Relaxed structures from a DFT study of K on Sc's site in ScAl7N8 (Cm)

They can include metastable forms and reference structures, such as a clean host or a free molecule. Learned potentials proposed many of the starting structures, and made any amorphous part.

A periodic cell (Al28KN32Sc3, charge -2), relaxed in r2SCAN with forces of up to 0.12 eV/Å left:
64
Lattice="-5.0116 6.3218 5.4805 5.0116 6.3218 -5.4805 -5.0257 6.3218 -5.484" pbc="T T T"
Al -0.012 11.021 -8.22
N -0.652 9.443 -7.389
Al -2.527 9.471 -7.315
Al -2.432 12.643 -7.299
N -0.524 12.644 -7.301
Al -0.179 6.322 -5.451
N 1.883 6.321 -5.465
N -3.057 9.468 -5.459
Sc 0.027 9.475 -5.489
N 2.07 9.501 -5.5
Sc -5.006 12.643 -5.497
N -2.934 12.644 -5.469
N -3.057 15.819 -5.459
Al -5.033 9.466 -5.427
Al -5.034 15.821 -5.427
Al -2.402 7.904 -4.524
Al 2.531 7.896 -4.536
N -5.615 11.009 -4.514
Al -2.461 11.066 -4.536
N -0.585 11.133 -4.543
Al -2.461 14.221 -4.535
N -5.614 14.277 -4.514
N -0.524 7.876 -4.427
N -5.713 8.147 -4.388
N -5.713 17.139 -4.388
Al -4.985 11.033 -2.762
Al -0.011 11.104 -2.755
Al -4.984 14.253 -2.762
N -3.094 4.732 -2.731
Al 0.044 4.749 -2.691
N 1.929 4.76 -2.679
Al -5.023 7.944 -2.74
N -3.094 7.911 -2.732
Al 0.045 7.895 -2.69
N 1.929 7.883 -2.678
N -3.1 11.013 -2.743
N -3.1 14.273 -2.743
N -0.766 12.643 -2.172
N -0.653 6.322 -1.933
N -5.664 9.522 -1.908
Al -7.383 12.643 -1.865
N -5.479 12.643 -1.914
N -0.526 3.15 -1.813
Al -2.439 3.164 -1.832
Al -2.534 6.322 -1.845
Al -7.539 9.494 -1.835
Al -2.44 9.48 -1.831
N -0.527 9.493 -1.813
Al -2.552 12.643 -1.839
K -9.836 12.642 -0.052
Al -4.997 6.321 0.021
N -3.048 6.322 0.015
Sc -4.985 9.49 -0.008
N -2.942 9.463 -0.019
N -7.437 12.643 -0.016
Al -2.465 4.727 0.94
N -5.596 7.832 0.937
Al -2.464 7.915 0.94
Al -2.481 11.069 0.943
Al -7.413 11.06 0.956
N -5.535 11.09 1.052
Al -5.022 7.861 2.725
N -3.091 4.763 2.752
N -3.091 7.88 2.752

A periodic cell (Al28KN32Sc3, atomic moments summing to 1.5 μB), relaxed in r2SCAN with forces of up to 0.19 eV/Å left:
64
Lattice="-5.0116 6.3218 5.4805 5.0116 6.3218 -5.4805 -5.0257 6.3218 -5.484" pbc="T T T"
Al 0.043 11.04 -8.173
N -0.641 9.469 -7.414
Al -2.518 9.478 -7.318
Al -2.44 12.645 -7.3
N -0.522 12.645 -7.307
Al -0.073 6.322 -5.454
N 1.973 6.322 -5.466
Al -4.976 9.505 -5.457
N -3.035 9.472 -5.464
Sc -0.006 9.483 -5.489
N 2.05 9.498 -5.491
Sc -5.014 12.644 -5.49
N -2.944 12.644 -5.476
Al -4.971 15.774 -5.463
N -3.034 15.816 -5.464
N -0.535 7.845 -4.46
Al -2.428 7.875 -4.54
Al 2.493 7.926 -4.523
N -5.609 10.99 -4.504
Al -2.472 11.07 -4.542
N -0.592 11.154 -4.514
Al -2.47 14.217 -4.541
N -5.611 14.301 -4.504
N -5.693 8.186 -4.374
N -5.698 17.086 -4.365
Al -4.987 11.038 -2.751
Al 0.05 11.041 -2.771
Al -4.986 14.249 -2.751
N -3.07 4.732 -2.729
Al 0.038 4.759 -2.709
N 1.931 4.757 -2.691
Al -4.972 7.929 -2.702
N -3.071 7.912 -2.728
Al 0.038 7.885 -2.711
N 1.93 7.888 -2.692
N -3.091 11.026 -2.74
N -3.091 14.263 -2.74
N -0.735 12.643 -2.22
N -0.633 6.323 -1.931
N -5.649 9.499 -1.928
N -5.487 12.644 -1.87
Al -2.602 12.644 -1.862
Al -2.44 3.163 -1.825
N -0.522 3.151 -1.811
Al -2.509 6.323 -1.841
Al -7.525 9.488 -1.839
Al -2.441 9.48 -1.826
N -0.522 9.494 -1.812
Al -7.407 12.643 -1.822
Al -4.982 6.322 0.022
N -3.039 6.321 0.015
Sc -5.016 9.481 -0.006
N -2.959 9.466 -0.01
N -7.678 12.643 -0.008
K -0.045 12.63 -0.047
Al -2.461 4.731 0.938
Al -2.463 7.911 0.938
Al -7.435 11.091 0.94
N -5.604 7.809 0.968
Al -2.531 11.04 0.958
N -5.544 11.121 1.021
Al -4.962 7.925 2.712
N -3.068 4.76 2.755
N -3.068 7.884 2.756

A periodic cell (Al28KN32Sc3, charge +2, atomic moments summing to 1.5 μB), relaxed in r2SCAN with forces of up to 0.26 eV/Å left:
64
Lattice="-5.0116 6.3218 5.4805 5.0116 6.3218 -5.4805 -5.0257 6.3218 -5.484" pbc="T T T"
Al 0.053 11.047 -8.141
N -0.648 9.482 -7.432
Al -2.522 9.486 -7.324
Al -2.458 12.643 -7.303
N -0.532 12.644 -7.31
Al -2.521 15.801 -7.324
N -2.654 6.321 -5.474
Al 0.059 6.321 -5.456
N 2.043 6.322 -5.472
Al -4.963 9.546 -5.486
N -3.037 9.468 -5.466
Sc -0.025 9.484 -5.5
N 2.034 9.493 -5.486
N -2.963 12.644 -5.481
Al -4.963 15.74 -5.486
N -3.037 15.819 -5.466
N -0.546 7.804 -4.49
Al -2.415 7.945 -4.495
Al 2.466 7.936 -4.519
N -5.625 10.972 -4.495
Al -2.481 11.082 -4.542
N -0.599 11.151 -4.509
Al -2.481 14.204 -4.542
N -5.625 14.315 -4.495
N -5.686 8.207 -4.365
N -5.686 17.08 -4.365
Al 0.054 11.017 -2.783
N -3.072 4.734 -2.724
Al 0.029 4.77 -2.714
N 1.921 4.752 -2.703
Al -4.959 7.918 -2.661
N -3.072 7.909 -2.724
Al 0.03 7.872 -2.714
N 1.921 7.891 -2.703
Al -4.985 11.031 -2.748
N -3.096 11.029 -2.739
Al -4.985 14.256 -2.748
N -3.096 14.258 -2.739
N -0.718 12.643 -2.215
N -5.658 9.483 -1.951
N -0.632 6.321 -1.925
Al -7.388 12.643 -1.894
Al -2.603 12.643 -1.881
Al -2.447 3.154 -1.818
N -0.526 3.152 -1.818
Al -2.502 6.322 -1.828
Al -2.446 9.489 -1.818
N -0.525 9.49 -1.818
N -5.49 12.643 -1.827
Al -4.984 6.322 0.027
N -3.043 6.321 0.017
Sc -0.009 6.321 0.007
Sc -5.036 9.481 -0.019
N -2.976 9.472 -0.006
Al -2.479 4.73 0.934
Al -2.479 7.912 0.934
N -5.611 7.813 0.972
Al -7.427 11.02 0.985
Al -2.545 11.029 0.962
N -5.558 11.16 0.991
Al -4.958 7.947 2.697
N -3.072 4.76 2.768
N -3.072 7.882 2.768
K -4.99 6.321 5.446

A periodic cell (Al28KN32Sc3, charge +2, atomic moments summing to 3 μB), relaxed in r2SCAN with forces of up to 0.17 eV/Å left:
64
Lattice="-5.0116 6.3218 5.4805 5.0116 6.3218 -5.4805 -5.0257 6.3218 -5.484" pbc="T T T"
Al 0.053 11.046 -8.141
N -0.648 9.481 -7.433
Al -2.523 9.486 -7.326
Al -2.456 12.643 -7.303
N -0.53 12.643 -7.312
Al -2.523 15.801 -7.326
N -2.652 6.322 -5.475
Al 0.05 6.321 -5.458
N 2.033 6.322 -5.469
Al -4.964 9.545 -5.485
N -3.035 9.469 -5.466
Sc -0.023 9.484 -5.499
N 2.035 9.494 -5.486
N -2.963 12.644 -5.481
Al -4.964 15.742 -5.485
N -3.035 15.818 -5.467
N -0.543 7.807 -4.489
Al -2.412 7.945 -4.497
Al 2.466 7.935 -4.52
N -5.624 10.972 -4.496
Al -2.481 11.083 -4.541
N -0.599 11.152 -4.508
Al -2.48 14.204 -4.541
N -5.624 14.314 -4.496
N -5.688 8.206 -4.364
N -5.688 17.081 -4.364
Al 0.052 11.018 -2.782
N -3.072 4.735 -2.727
Al 0.031 4.769 -2.714
N 1.922 4.753 -2.702
Al -4.959 7.919 -2.66
N -3.072 7.908 -2.727
Al 0.031 7.873 -2.714
N 1.922 7.89 -2.702
Al -4.984 11.032 -2.749
N -3.095 11.029 -2.739
Al -4.984 14.255 -2.749
N -3.095 14.258 -2.739
N -0.723 12.643 -2.214
N -5.659 9.484 -1.952
N -0.632 6.321 -1.927
Al -7.387 12.643 -1.894
Al -2.604 12.643 -1.874
Al -2.447 3.154 -1.818
N -0.526 3.153 -1.816
Al -2.502 6.322 -1.828
Al -2.446 9.489 -1.818
N -0.525 9.49 -1.816
N -5.49 12.643 -1.83
Al -4.984 6.321 0.025
N -3.045 6.321 0.016
Sc -0.009 6.321 0.005
Sc -5.034 9.48 -0.018
N -2.976 9.471 -0.005
Al -2.479 4.732 0.934
Al -2.479 7.911 0.935
N -5.61 7.812 0.973
Al -7.424 11.02 0.983
Al -2.546 11.03 0.961
N -5.555 11.158 0.991
Al -4.96 7.947 2.698
N -3.073 4.761 2.769
N -3.073 7.882 2.769
K -4.985 6.321 5.449

A periodic cell (Al28KN32Sc3, charge -1, atomic moments summing to 0.8 μB), relaxed in r2SCAN:
64
Lattice="-5.0116 6.3218 5.4805 5.0116 6.3218 -5.4805 -5.0257 6.3218 -5.484" pbc="T T T"
Al 0.008 11.042 -8.229
N -0.64 9.463 -7.391
Al -2.513 9.484 -7.306
Al -2.431 12.645 -7.297
N -0.522 12.647 -7.291
N -2.532 6.324 -5.486
N 1.932 6.326 -5.467
N -3.046 9.474 -5.454
Sc 0.014 9.485 -5.485
N 2.062 9.501 -5.485
Sc -5.012 12.65 -5.489
N -2.941 12.646 -5.468
N -3.046 15.816 -5.454
Al -0.152 6.324 -5.438
Al -5.01 9.475 -5.414
Al -5.012 15.83 -5.416
Al -2.42 7.894 -4.52
Al 2.548 7.908 -4.524
N -5.61 11.006 -4.502
Al -2.478 11.069 -4.538
N -0.596 11.155 -4.511
Al -2.478 14.225 -4.54
N -5.609 14.293 -4.502
N -0.533 7.871 -4.436
N -5.682 8.135 -4.391
N -5.667 17.186 -4.411
Al -4.991 11.031 -2.751
Al 0.042 11.023 -2.775
Al -4.989 14.263 -2.752
N -3.079 4.732 -2.717
Al 0.048 4.758 -2.697
N 1.937 4.759 -2.686
Al -5.003 7.932 -2.737
N -3.08 7.916 -2.719
Al 0.048 7.89 -2.696
N 1.935 7.888 -2.682
N -3.098 11.021 -2.738
N -3.096 14.269 -2.737
N -0.778 12.64 -2.27
N -0.64 6.324 -1.929
N -5.649 9.512 -1.901
N -5.474 12.647 -1.887
N -0.523 3.148 -1.801
Al -2.443 3.17 -1.819
Al -2.521 6.323 -1.84
Al -7.523 9.485 -1.823
Al -2.442 9.479 -1.819
N -0.524 9.495 -1.804
Al -7.377 12.645 -1.837
Al -2.648 12.645 -1.842
Al -4.986 6.325 0.018
N -3.042 6.326 0.023
Sc -4.993 9.49 0.003
N -2.944 9.473 -0.004
Al -2.457 4.732 0.941
Al -2.455 7.919 0.941
N -5.608 7.816 0.967
Al -7.439 11.076 0.959
N -5.55 11.102 1.046
Al -2.45 11.067 0.952
Al -4.973 7.941 2.702
N -3.075 4.763 2.765
N -3.078 7.883 2.765
K -4.909 6.355 5.286

A periodic cell (Al28KN32Sc3, charge +1, atomic moments summing to 2.2 μB), relaxed in r2SCAN with forces of up to 0.16 eV/Å left:
64
Lattice="-5.0116 6.3218 5.4805 5.0116 6.3218 -5.4805 -5.0257 6.3218 -5.484" pbc="T T T"
Al 0.061 11.048 -8.152
N -0.641 9.482 -7.432
Al -2.518 9.482 -7.325
Al -2.446 12.643 -7.299
N -0.522 12.643 -7.303
Al -0.051 6.321 -5.455
N 1.98 6.322 -5.469
Al -4.952 9.529 -5.481
N -3.024 9.472 -5.466
Sc -0.02 9.489 -5.495
N 2.038 9.495 -5.491
Sc -5.022 12.643 -5.479
N -2.951 12.643 -5.476
Al -4.952 15.758 -5.481
N -3.024 15.815 -5.466
N -0.527 7.842 -4.465
Al -2.414 7.882 -4.535
Al 2.446 7.927 -4.524
N -5.614 10.969 -4.508
Al -2.472 11.075 -4.537
N -0.591 11.156 -4.502
Al -2.473 14.212 -4.537
N -5.614 14.318 -4.508
N -5.705 8.207 -4.362
N -5.706 17.079 -4.362
Al -4.988 11.035 -2.755
Al 0.061 11.026 -2.772
Al -4.988 14.252 -2.755
N -3.063 4.733 -2.729
Al 0.036 4.761 -2.708
N 1.927 4.757 -2.696
Al -4.951 7.917 -2.671
N -3.063 7.91 -2.729
Al 0.036 7.881 -2.708
N 1.927 7.886 -2.696
N -3.096 11.026 -2.738
N -3.096 14.26 -2.738
N -0.74 12.643 -2.214
N -5.652 9.483 -1.952
N -0.625 6.321 -1.923
N -5.487 12.643 -1.868
Al -2.628 12.643 -1.866
N -0.52 3.146 -1.81
Al -2.441 3.158 -1.825
Al -2.498 6.322 -1.837
Al -7.529 9.483 -1.844
Al -2.441 9.485 -1.825
N -0.52 9.496 -1.811
Al -7.405 12.643 -1.831
Al -4.975 6.322 0.031
N -3.033 6.322 0.016
Sc -5.032 9.476 -0.015
N -2.973 9.47 -0.01
N -7.675 12.643 -0.007
K -0.032 12.644 -0.031
Al -2.469 4.729 0.936
Al -2.469 7.914 0.936
Al -7.426 11.083 0.946
N -5.603 7.808 0.979
Al -2.565 11.038 0.956
N -5.539 11.123 1.015
Al -4.951 7.939 2.708
N -3.065 4.758 2.758
N -3.065 7.885 2.758

A periodic cell (Al28KN32Sc3, charge +2, atomic moments summing to 1.5 μB), relaxed in r2SCAN with forces of up to 0.40 eV/Å left:
64
Lattice="-5.0116 6.3218 5.4805 5.0116 6.3218 -5.4805 -5.0257 6.3218 -5.484" pbc="T T T"
Al 0.073 11.085 -8.158
N -0.631 9.513 -7.458
Al -2.475 9.534 -7.289
Al -2.449 12.657 -7.286
N -0.522 12.666 -7.257
Sc 0.036 9.349 -5.543
N -3.039 9.44 -5.464
N 2.091 9.461 -5.47
Al 0.065 12.486 -5.457
Sc -5.038 12.588 -5.468
N -2.968 12.604 -5.463
Al -4.935 15.747 -5.482
Al -4.966 9.478 -5.402
N -2.975 15.761 -5.437
Al -2.466 11.016 -4.556
N -0.585 10.992 -4.611
N -0.559 7.746 -4.471
Al -2.453 7.874 -4.51
Al 2.565 7.884 -4.527
Al -2.598 14.143 -4.478
N -5.599 14.299 -4.524
N -5.613 8.06 -4.405
N -5.607 10.94 -4.437
N -5.678 17.086 -4.368
Al 0.049 11.038 -2.901
Al -5.034 14.256 -2.752
N -3.051 4.741 -2.715
Al 0.053 4.802 -2.706
N 1.943 4.771 -2.702
Al -4.948 7.912 -2.697
N -3.054 7.916 -2.703
Al 0.039 7.897 -2.717
N 1.944 7.895 -2.709
Al -4.968 11.006 -2.694
N -3.069 11.026 -2.738
N -0.756 12.877 -2.718
N -3.165 14.3 -2.709
N -0.617 6.343 -1.918
Al -2.646 12.681 -1.949
Al -2.439 3.173 -1.806
N -0.51 3.223 -1.766
Al -2.488 6.332 -1.831
Al -7.506 9.474 -1.834
N -5.614 9.463 -1.843
Al -2.46 9.484 -1.799
N -0.522 9.562 -1.812
Al -7.385 12.625 -1.83
N -5.491 12.636 -1.832
K -0.108 12.508 -0.358
N -3.027 6.297 0.037
N -3.037 9.43 0.024
N -7.739 12.61 0.012
Al -4.977 12.582 0.027
N -2.974 12.615 -0.039
Sc -5.11 9.292 0.108
Al -2.444 7.89 0.937
Al -2.449 4.692 0.96
Al -7.427 11.044 0.976
Al -2.55 11.014 0.951
N -5.526 11.052 0.994
N -5.705 7.426 1.357
N -3.08 4.761 2.777
N -2.98 7.911 2.788
Al -4.793 8.1 2.869

A periodic cell (Al56KN64Sc7, charge -2), relaxed in r2SCAN:
128
Lattice="-10.0372 -6.3218 -0.0035 10.0372 -6.3218 0.0035 0.0141 -6.3218 10.9645" pbc="T T T"
N 1.984 -9.488 0.024
Al -5.22 -6.322 0.029
N -3.089 -6.322 0.017
N 2.069 -6.322 0.002
Al 5.056 -6.322 0.042
N 6.977 -6.322 0.019
N 1.984 -3.156 0.024
Al 0.001 -9.486 0.06
Al 0.001 -3.158 0.06
Al -2.433 -11.053 0.946
Al -2.495 -7.901 0.934
Al 2.546 -7.891 0.948
Al 7.604 -7.913 0.95
Al 2.546 -4.752 0.948
Al -2.495 -4.743 0.934
Al 2.638 -11.055 0.962
N -0.597 -7.954 0.993
Al -7.399 -7.91 0.958
N -5.514 -7.895 1.04
N 4.423 -7.8 1.003
N 4.423 -4.843 1.003
N -5.513 -4.748 1.04
N -0.597 -4.689 0.993
N -0.649 -10.816 1.093
N -0.65 -1.828 1.093
Al 0.028 -11.032 2.741
Al 0.022 -7.923 2.748
Al 0.022 -4.721 2.748
Al 0.028 -1.611 2.74
Al -4.986 -11.083 2.753
N -3.093 -11.081 2.772
N 1.958 -11.053 2.758
N -8.08 -7.912 2.754
Al -4.942 -7.897 2.777
N -3.046 -7.888 2.78
N 1.939 -7.921 2.761
Al 5.051 -7.883 2.757
N 6.944 -7.885 2.776
N -3.046 -4.756 2.78
Al -4.942 -4.747 2.777
N 1.939 -4.722 2.762
Al 2.524 -12.644 3.639
Al -2.484 -9.492 3.644
N -0.607 -9.467 3.588
Al 7.553 -9.474 3.648
N -5.623 -6.322 3.552
Al 2.503 -6.322 3.643
N 4.383 -6.322 3.554
N -0.607 -3.176 3.588
Al -2.429 -12.644 3.652
N -0.509 -12.644 3.676
Al -7.447 -9.478 3.657
N -5.532 -9.486 3.677
Al 2.59 -9.487 3.66
N 4.505 -9.479 3.681
Al -2.409 -6.322 3.67
N -0.5 -6.322 3.665
Sc 0.028 -15.785 5.489
N -2.94 -12.644 5.484
Al 0.043 -12.644 5.511
N 2.001 -12.644 5.503
N -7.94 -9.48 5.484
Al -4.97 -9.482 5.511
N -3.024 -9.484 5.501
Sc 0.029 -9.502 5.489
N 2.097 -9.486 5.488
Al 5.067 -9.484 5.515
N 7.013 -9.482 5.505
Sc -5.002 -6.322 5.488
N -2.932 -6.322 5.493
Al 0.042 -6.322 5.507
N 2.002 -6.322 5.503
Sc 5.025 -6.322 5.483
Al -2.449 -14.21 6.429
Al 2.565 -14.237 6.435
Al -2.449 -11.077 6.429
Al 2.565 -11.051 6.435
Al 7.597 -11.075 6.442
Al -7.471 -11.048 6.431
Al -2.441 -7.89 6.438
Al 2.566 -7.917 6.435
N -0.56 -7.835 6.424
N -0.56 -4.809 6.423
N -0.571 -14.12 6.478
N -0.571 -11.167 6.478
N -5.588 -10.964 6.46
N 4.443 -10.973 6.474
N -5.594 -7.993 6.47
N 4.45 -8.001 6.464
N -3.052 -14.25 8.231
Al 0.027 -14.205 8.24
N 1.943 -14.21 8.244
N -8.091 -11.087 8.237
Al 0.027 -11.082 8.24
N 1.943 -11.078 8.244
Al -4.949 -11.032 8.211
N -3.052 -11.038 8.231
Al 5.051 -11.039 8.236
N 6.939 -11.032 8.236
Al -4.986 -7.927 8.232
N -3.099 -7.934 8.232
Al 0.019 -7.86 8.213
N 1.946 -7.878 8.241
Al 5.088 -7.933 8.214
Al 0.019 -4.782 8.212
N -0.724 -6.321 8.796
N -5.455 -12.643 9.047
N -0.641 -12.643 9.023
N -5.652 -9.492 9.018
N 4.386 -9.473 9.021
Al -2.419 -15.813 9.14
N -0.504 -15.806 9.142
Al 2.503 -15.817 9.133
Al -7.36 -12.643 9.105
Al -2.539 -12.644 9.146
Al 2.587 -12.644 9.146
N 4.497 -12.644 9.149
Al 7.542 -12.644 9.122
Al -2.419 -9.474 9.14
N -0.504 -9.48 9.142
Al 2.503 -9.471 9.133
N -2.942 -15.801 10.949
K -9.786 -12.644 10.907
N -2.942 -9.487 10.949
Sc 5.052 -15.773 10.954
N -7.395 -12.643 10.956
Sc 0.003 -12.644 10.953
Sc 5.052 -9.514 10.955

A periodic cell (Al56KN64Sc7, charge -1, atomic moments summing to 0.8 μB), relaxed in r2SCAN:
128
Lattice="-10.0372 -6.3218 -0.0035 10.0372 -6.3218 0.0035 0.0141 -6.3218 10.9645" pbc="T T T"
N 1.987 -9.482 0.024
Al -5.164 -6.321 0.034
N -3.084 -6.321 0.015
N 2.074 -6.321 0.002
Al 5.054 -6.321 0.044
N 6.999 -6.321 0.002
N 1.988 -3.16 0.024
Al 0.016 -9.482 0.069
Al 0.017 -3.158 0.069
Al -2.425 -11.046 0.948
Al -2.491 -7.901 0.935
Al 2.55 -7.889 0.95
Al -2.491 -4.741 0.935
Al 2.609 -11.068 0.961
N -0.597 -7.958 0.992
Al -7.43 -7.895 0.957
N -5.536 -7.876 1.029
Al 7.613 -7.917 0.951
N 4.43 -7.8 1
N -5.536 -4.765 1.029
Al 2.551 -4.753 0.95
N 4.43 -4.842 1
N -0.596 -4.682 0.992
N -0.625 -10.846 1.073
N -0.623 -1.792 1.07
Al 0.036 -11.043 2.734
Al 0.022 -7.922 2.746
Al 0.022 -4.719 2.746
Al 0.036 -1.598 2.733
Al -4.985 -11.083 2.752
N -3.089 -11.082 2.764
N 1.957 -11.049 2.765
N -8.08 -7.915 2.762
Al -4.954 -7.895 2.77
N -3.054 -7.889 2.773
N 1.937 -7.917 2.76
Al 5.052 -7.88 2.755
N 6.949 -7.882 2.767
N -3.055 -4.753 2.772
Al -4.954 -4.747 2.77
N 1.937 -4.724 2.761
N -5.627 -6.321 3.549
Al 2.521 -12.643 3.638
Al -2.491 -9.492 3.636
N -0.612 -9.471 3.578
Al 7.546 -9.472 3.639
Al 2.504 -6.321 3.641
N 4.384 -6.321 3.555
N -0.612 -3.169 3.576
Al -2.425 -12.643 3.65
N -0.509 -12.642 3.677
Al -7.451 -9.48 3.656
N -5.535 -9.488 3.674
Al 2.586 -9.484 3.659
N 4.502 -9.475 3.677
Al -2.424 -6.321 3.661
N -0.511 -6.32 3.666
Sc 0.014 -15.79 5.477
Sc -5.006 -12.643 5.476
N -2.936 -12.643 5.482
Al 0.045 -12.643 5.508
N 2.001 -12.643 5.504
Sc 5.016 -12.643 5.486
N -7.956 -9.485 5.486
Al -4.976 -9.486 5.506
N -3.026 -9.488 5.496
Sc 0.014 -9.495 5.479
N 2.082 -9.479 5.489
Al 5.061 -9.478 5.509
N 7.011 -9.475 5.499
N -2.947 -6.321 5.487
Al 0.04 -6.321 5.496
N 1.991 -6.321 5.505
Al -2.448 -14.206 6.426
Al 2.557 -14.239 6.433
Al -2.448 -11.079 6.426
Al 7.565 -11.068 6.423
Al -7.466 -11.05 6.425
Al 2.557 -11.047 6.432
Al -2.472 -7.895 6.42
Al 2.571 -7.914 6.429
N -0.585 -7.815 6.444
N -0.586 -4.826 6.442
N -0.567 -14.125 6.477
N -0.567 -11.16 6.477
N -5.589 -10.968 6.464
N 4.437 -10.965 6.469
N -5.6 -7.999 6.465
N 4.448 -7.995 6.467
Al -4.95 -14.25 8.214
N -3.052 -14.247 8.23
Al 0.032 -14.197 8.239
N 1.946 -14.21 8.247
N -8.092 -11.086 8.241
Al 0.033 -11.089 8.239
N 1.946 -11.076 8.247
Al -9.981 -11.02 8.174
Al -4.95 -11.036 8.214
N -3.052 -11.039 8.23
Al 5.036 -11.029 8.228
N 6.933 -11.03 8.227
Al -5.001 -7.935 8.224
N -3.104 -7.934 8.223
Al 0.057 -7.944 8.179
N 1.946 -7.878 8.245
N -0.761 -6.321 8.671
N -0.637 -12.643 9.026
N -5.647 -9.495 9.021
N 4.391 -9.469 9.024
Al -2.428 -15.806 9.142
N -0.507 -15.809 9.145
Al 2.513 -15.809 9.141
Al -7.36 -12.643 9.125
N -5.464 -12.643 9.069
Al -2.533 -12.643 9.144
Al 2.591 -12.643 9.148
N 4.511 -12.643 9.144
Al 7.426 -12.643 9.104
Al -2.428 -9.48 9.142
N -0.507 -9.477 9.145
Al 2.514 -9.477 9.142
K 0.132 -6.317 10.743
N -2.94 -15.802 10.95
Sc 5.046 -15.781 10.962
N -7.516 -12.643 10.959
Sc 0.01 -12.642 10.957
N -2.939 -9.483 10.95
Sc 5.045 -9.504 10.962

A periodic cell (Al28KN32Sc3, charge -2), relaxed in HSE06:
64
Lattice="-5.0116 6.3218 5.4805 5.0116 6.3218 -5.4805 -5.0257 6.3218 -5.484" pbc="T T T"
Al -0.012 11.019 -8.223
N -0.648 9.442 -7.381
Al -2.527 9.468 -7.313
Al -2.432 12.644 -7.3
N -0.525 12.643 -7.302
Al -0.182 6.32 -5.45
N 1.89 6.322 -5.467
N -3.058 9.467 -5.457
Sc 0.025 9.474 -5.489
N 2.059 9.503 -5.498
Sc -5.009 12.643 -5.494
N -2.946 12.643 -5.472
N -3.058 15.82 -5.457
Al -5.035 9.466 -5.425
Al -5.035 15.821 -5.424
N -0.584 11.127 -4.55
Al -2.401 7.903 -4.524
Al 2.535 7.897 -4.537
N -5.614 11.014 -4.514
Al -2.463 11.067 -4.537
Al -2.463 14.219 -4.538
N -5.615 14.273 -4.515
N -0.523 7.88 -4.433
N -5.711 8.151 -4.387
N -5.712 17.135 -4.386
Al -4.986 11.035 -2.761
Al -0.013 11.107 -2.759
Al -4.986 14.253 -2.762
N -3.089 4.731 -2.731
Al 0.044 4.746 -2.695
N 1.931 4.757 -2.677
Al -5.023 7.945 -2.742
N -3.09 7.911 -2.731
Al 0.044 7.896 -2.696
N 1.93 7.887 -2.678
N -3.099 11.013 -2.744
N -3.1 14.274 -2.745
N -0.763 12.643 -2.173
N -0.643 6.321 -1.927
N -5.658 9.523 -1.901
Al -7.382 12.643 -1.859
N -5.481 12.644 -1.915
N -0.527 3.149 -1.814
Al -2.439 3.162 -1.828
Al -2.529 6.321 -1.847
Al -7.538 9.496 -1.832
Al -2.438 9.48 -1.83
N -0.525 9.494 -1.814
Al -2.547 12.644 -1.84
Al -5 6.322 0.019
N -3.049 6.321 0.012
Sc -4.986 9.491 -0.009
N -2.952 9.463 -0.018
K -9.83 12.644 -0.05
N -7.443 12.644 -0.013
Al -2.466 4.728 0.939
N -5.596 7.838 0.931
Al -2.467 7.915 0.939
Al -2.477 11.068 0.944
Al -7.413 11.063 0.956
N -5.535 11.084 1.049
Al -5.024 7.858 2.722
N -3.089 4.764 2.753
N -3.089 7.878 2.753

A periodic cell (Al28KN32Sc3, charge -1, net moment 1 μB), relaxed in HSE06:
64
Lattice="-5.0116 6.3218 5.4805 5.0116 6.3218 -5.4805 -5.0257 6.3218 -5.484" pbc="T T T"
Al 0.002 11.037 -8.225
N -0.638 9.458 -7.379
Al -2.514 9.483 -7.301
Al -2.431 12.643 -7.292
N -0.523 12.643 -7.286
N 1.919 6.321 -5.463
N -3.048 9.473 -5.451
Sc 0.018 9.481 -5.482
N 2.059 9.498 -5.482
Sc -5.011 12.643 -5.487
N -2.948 12.643 -5.464
N -3.048 15.814 -5.45
Al -0.177 6.321 -5.432
Al -5.019 9.465 -5.41
Al -5.018 15.822 -5.41
Al -2.417 7.897 -4.516
Al 2.554 7.9 -4.526
N -5.608 11.006 -4.505
Al -2.478 11.065 -4.536
N -0.593 11.146 -4.513
Al -2.478 14.221 -4.536
N -5.608 14.28 -4.505
N -0.53 7.879 -4.432
N -5.676 8.111 -4.404
N -5.676 17.175 -4.404
Al -4.992 11.022 -2.754
Al 0.038 11.017 -2.778
Al -4.993 14.265 -2.754
N -3.081 4.729 -2.718
Al 0.049 4.757 -2.693
N 1.937 4.757 -2.68
Al -5.01 7.927 -2.744
N -3.081 7.914 -2.718
Al 0.049 7.886 -2.693
N 1.937 7.886 -2.68
N -3.099 11.016 -2.736
N -3.099 14.27 -2.736
N -0.793 12.643 -2.275
N -0.639 6.321 -1.919
N -5.65 9.507 -1.898
N -5.466 12.643 -1.893
N -0.524 3.148 -1.801
Al -2.443 3.169 -1.816
Al -2.524 6.321 -1.84
Al -7.525 9.482 -1.82
Al -2.443 9.474 -1.816
N -0.523 9.494 -1.801
Al -7.365 12.643 -1.844
Al -2.674 12.643 -1.835
Al -4.987 6.321 0.022
N -3.042 6.321 0.025
Sc -4.993 9.483 -0.002
N -2.953 9.466 -0.002
N -7.504 12.643 -0.004
Al -2.456 4.728 0.943
Al -2.456 7.915 0.943
N -5.604 7.818 0.968
Al -7.429 11.068 0.965
N -5.541 11.086 1.048
Al -2.458 11.065 0.954
Al -4.974 7.948 2.702
N -3.078 4.762 2.769
N -3.078 7.88 2.769
K -4.881 6.321 5.272
